First-principles data

r2SCAN meta-GGA predicts that AuGaSe2 in #84 has an a of 6.203 Å, a length of lattice vector c of 6.406 Å, a density of 5.722 g/cm3 and a mean nearest-neighbor separation of 2.432 Å.

r2SCAN meta-GGA predicts that Ti2PdN in P63/mmc has an a of 2.966 Å, a length of lattice vector c of 13.31 Å, a density of 7.083 g/cm3 and a mean nearest-neighbor separation of 2.245 Å.

DFT (PBEsol) gives GdGa3O6 in #146 an a of 5.213 Å, a length of lattice vector c of 13.68 Å, a density of 7.157 g/cm3, a mean nearest-neighbor separation of 1.971 Å, a shortest center-to-vertex distance in the O coordination polyhedron of 1.923 Å and a longest center-to-vertex distance in the O coordination polyhedron of 2.197 Å.

HSE06 hybrid DFT gives RbAu3Ge in #160 an a of 6.956 Å, a length of lattice vector c of 8.945 Å, a density of 9.956 g/cm3, a mean nearest-neighbor separation of 2.707 Å and an average distance between Ge and its 6 nearest neighbours of 2.592 Å.